DFT results

Within PET-OMat-S (machine-learned potential), intermetallic RuBi2 [C2/m] is found to have an energy of formation of 0.16 eV per atom.

Within DFT-LDA, intermetallic YHf2Co3 [P4/mmm] (remark: doubtful: it includes the strain energy of another functional's geometry) is found to have an energy of formation of -0.36 eV per atom.

MgAg2SnS4 [I-42m] was studied in MS1 (remark: doubtful: it includes the strain energy of another functional's geometry), where its energy of formation equals -0.55 eV per atom.

Within BEEF-vdW, intermetallic WCu7 [Fm-3m] is found to have an energy of formation of 0.35 eV per atom.

intermetallic LaSn [Pm-3m] was studied in BEEF-vdW, where its energy of formation equals -0.65 eV per atom.

Within r²SCAN, LaIrPb2 [Cmcm] is found to have an energy of formation of -0.43 eV per atom.

intermetallic MgV4Co5 [P4/mmm] was studied in r²SCAN, where its energy of formation equals -0.14 eV per atom.

intermetallic WPt6Zn [P4/mmm] was studied in HSE (remark: doubtful: it includes the strain energy of another functional's geometry), where its energy of formation equals -0.43 eV per atom.

Within vdW-DF-cx, intermetallic Co2IrNi2Al5 [Amm2] (remark: doubtful: it includes the strain energy of another functional's geometry) is found to have an energy of formation of -0.67 eV per atom.

intermetallic MoIrCuAl5 [P3m1] was studied in PET-OMat-S (machine-learned potential), where its energy of formation equals -0.34 eV per atom.

Within BEEF-vdW, the lithium palladium bromide Li2PdBr6 [R-3] is found to have an energy of formation of -1.01 eV per atom.

Within rev-vdW-DF2, the tantalum molybdenum telluride TaMoTe4 [Amm2] is found to have an energy of formation of -0.27 eV per atom.

the yttrium cobalt silicide YCo3Si2 [Imma] was studied in GGA-PBE, where its energy of formation equals -0.72 eV per atom.

Within r2SCAN+rVV10, the hafnium vanadium germanide Hf4V2Ge5 [Ibam] (remark: doubtful: it includes the strain energy of another functional's geometry) is found to have an energy of formation of -0.69 eV per atom.

Sr3Pt [P6322] was studied in r2SCAN+rVV10, where its energy of formation equals -0.53 eV per atom.

Ga6N3P2As [Pmm2] was studied in GGA-PBEsol, where its energy of formation equals -0.26 eV per atom.

Bi3O4Cl [P4/mmm] was studied in GGA-PBEsol, where its energy of formation equals -1.33 eV per atom.

Within HSE, intermetallic FeRuGa [P1] (remark: doubtful: it includes the strain energy of another functional's geometry) is found to have an energy of formation of -0.10 eV per atom.

intermetallic TaIr2 [Fd-3m] was studied in r2SCAN+rVV10, where its energy of formation equals -0.23 eV per atom.

intermetallic TiCoCuIr [F-43m] was studied in revTPSS, where its energy of formation equals -0.16 eV per atom.

Within vdW-DF-C09, intermetallic ZrRhGa [Pnma] is found to have an energy of formation of -0.79 eV per atom.

Within MACE-MPA-0 (machine-learned potential), Ga2Ag2S3Se [R3m] (remark: doubtful: it includes the strain energy of another functional's geometry) is found to have an energy of formation of -0.10 eV per atom.

the gold tin indium antimonide AuSn4InSb4 [P2] was studied in PET-OMat-S (machine-learned potential), where its energy of formation equals 0.07 eV per atom.

intermetallic Co3Ni [P4/mmm] was studied in r²SCAN, where its energy of formation equals -0.02 eV per atom.

Within GGA-PBEsol, the sodium indium bromide NaIn2Br3 [C2/c] (C2 configuration, 56% heteroatomic pairs) (remark: doubtful: it relaxed to a cell whose proportions differ from the given one's by over 8%) is found to have an energy of formation of -1.00 eV per atom.

the titanium vanadium tantalum carbide TiV2TaC4 [P2/m] was studied in PET-OMat-S (machine-learned potential), where its energy of formation equals -0.62 eV per atom.

intermetallic Ba2LiAuIn4 [Amm2] was studied in HSE, where its energy of formation equals -0.49 eV per atom.

Within GGA-PBEsol, Zn3PbS2Se2 [Pmm2] is found to have an energy of formation of -0.57 eV per atom.

Within DFT-LDA, intermetallic Ni7AuSn8 [P-3m1] (remark: doubtful: it includes the strain energy of another functional's geometry) is found to have an energy of formation of -0.30 eV per atom.

the vanadium telluride VTe3 [Cmcm] was studied in SG4 (remark: doubtful: it includes the strain energy of another functional's geometry), where its energy of formation equals -0.29 eV per atom.

Within r²SCAN, intermetallic Mo2Ir3Co3 [P-6m2] is found to have an energy of formation of -0.16 eV per atom.

Within MS-B86bl, ordered Hf0.5Ti1.5Sn [P-3m1] is found to have an energy of formation of -0.35 eV per atom.